Q: What does r²SCAN give for Al2LaPt2Sc in P-3m1?
A: The mean density of states in a window of roughly ±0.2 eV centred on E_F is 0.693 states/eV per atom.

Task: estimate the vdW-DF3-opt2 result for AuCl6Zr in P-1 ((010)-plane biaxial strain: -2%).
Answer: mean density of states in a window of roughly ±0.2 eV centred on E_F 0.575 states/eV per atom, E(ε) − E(0) 4.596 meV/atom and half-trace of the in-plane stress tensor (compression negative) -1.504 GPa

Task: estimate the GGA-PBEsol result for ScNi4Au in F-43m (+2.4% uniaxial strain along [111]).
Answer: mean density of states in a window of roughly ±0.2 eV centred on E_F 1.079 states/eV per atom, E(ε) − E(0) 5.355 meV/atom and tension-positive uniaxial stress 5.584 GPa

Task: estimate the r²SCAN result for GaMoRh6 in P4/mmm.
Answer: mean density of states in a window of roughly ±0.2 eV centred on E_F 0.602 states/eV per atom

Q: What does MGGAC give for HgP2 in C2/m?
A: The mean density of states in a window of roughly ±0.2 eV centred on E_F is 0.320 states/eV per atom and the mean Fermi speed is 8.818 10⁵ m/s.

Task: estimate the GGA-PBEsol result for AlTa3 in Cmcm.
Answer: mean density of states in a window of roughly ±0.2 eV centred on E_F 0.519 states/eV per atom

Task: estimate the HSE result for EuGe2-type BaSi2 (-1.6% uniaxial deformation along [11-20]).
Answer: mean density of states in a window of roughly ±0.2 eV centred on E_F 0.224 states/eV per atom and mean Fermi speed 6.233 10⁵ m/s

Q: What does r²SCAN give for CuGaLaMg in F-43m?
A: The mean density of states in a window of roughly ±0.2 eV centred on E_F is 0.416 states/eV per atom, the mean Fermi speed is 6.559 10⁵ m/s, the intraband plasma frequency ω_p (isotropic average) is 4.961 eV and the direction-averaged ρλ is 14.21 10⁻¹⁶ Ω m².

Task: estimate the revTPSS result for 2H-NbS2 in P63/mmc (+1% uniaxial strain along [11-20]).
Answer: mean density of states in a window of roughly ±0.2 eV centred on E_F 0.909 states/eV per atom

Q: What does PBEsol+SOC give for AlPdTi in P6_3/mmc?
A: The mean density of states in a window of roughly ±0.2 eV centred on E_F is 0.745 states/eV per atom.

Q: What does LDA (VWN) give for beta1-Cu3Al in Fm-3m?
A: The mean density of states in a window of roughly ±0.2 eV centred on E_F is 0.265 states/eV per atom and the mean Fermi speed is 11.84 10⁵ m/s.

Q: What does HSE give for CGe3Pb2Sn2 in Pmm2?
A: The mean density of states in a window of roughly ±0.2 eV centred on E_F is 0.117 states/eV per atom.